Calculated properties

Formula; Space group; Case; Functional; Result
La(H2PO2)3; P-1; (001) surface, O termination above H2P and H; r²SCAN; surface relaxation Δz of the outer O atoms (relative to the slab center, outward positive) -1.40 Å
V3Cr2Ga; P4/mmm; (101) surface, 0.5 Cr (out of VCr) termination above VCr0.5 (out of VCr) and VGa; r²SCAN; surface relaxation Δz of the outer Cr atoms (relative to the slab center, outward positive) -0.12 Å
NbSiSb; P4/nmm; (101) surface, Sb termination above Si; r²SCAN; surface relaxation Δz of the outer Sb atoms (relative to the slab center, outward positive) 0.07 Å
Ba2Cd(HPO4)2(H2PO4)2; P21/c; (100) surface, ending in HO (out of HO2) over H, half a plane of O, half a plane of O, P, O (out of HO2) and H; r²SCAN; "surface relaxation Δz of the outer H atoms (relative to the slab center, outward positive) 0.29 Å; surface relaxation Δz of the outer O atoms (relative to the slab center, outward positive) -0.13 Å"
LaSF; P4/nmm; (100) surface, ending in half a plane of LaSF over LaSF; r²SCAN; "surface relaxation Δz of the outer F atoms (relative to the slab center, outward positive) 1.10 Å; surface relaxation Δz of the outer La atoms (relative to the slab center, outward positive) 0.04 Å; surface relaxation Δz of the outer S atoms (relative to the slab center, outward positive) -0.09 Å"
ZnSc2S4; Fd-3m; (110) surface, half a layer of ScS2 termination above ZnScS2; r²SCAN; surface relaxation Δz of the outer Sc atoms (relative to the slab center, outward positive) -0.30 Å
K2H7P3O9; P-1; (101) surface, ending in H (out of HO) over O, H, HO, P, O (out of HO) and P; r²SCAN; surface relaxation Δz of the outer H atoms (relative to the slab center, outward positive) -1.20 Å
CaRh2Si2; I4/mmm; (103) surface, Rh termination above Si; r²SCAN; surface relaxation Δz of the outer Rh atoms (relative to the slab center, outward positive) -0.21 Å
ScMgPd2Ga2; P-3m1; (10-10) surface, ending in PdGa over ScMg; r²SCAN; "surface relaxation Δz of the outer Ga atoms (relative to the slab center, outward positive) -0.03 Å; surface relaxation Δz of the outer Pd atoms (relative to the slab center, outward positive) -0.12 Å"
Ag2TiO3; C2/c; (31-1) surface, half a layer of O termination above half a layer of O and Ag; r²SCAN; surface relaxation Δz of the outer O atoms (relative to the slab center, outward positive) 0.03 Å
BiCuSF2; Cmcm; (100) surface, BiCuSF2 termination above BiCuSF2; r²SCAN; "surface relaxation Δz of the outer Cu atoms (relative to the slab center, outward positive) -0.18 Å; surface relaxation Δz of the outer S atoms (relative to the slab center, outward positive) 0.15 Å; surface relaxation Δz of the outer Bi atoms (relative to the slab center, outward positive) -0.27 Å; surface relaxation Δz of the outer F atoms (relative to the slab center, outward positive) -0.09 Å"
Mg2Sn2AsP3; C2; (100) surface, half a layer of P termination above MgSn; r²SCAN+rVV10; surface relaxation Δz of the outer P atoms (relative to the slab center, outward positive) 0.06 Å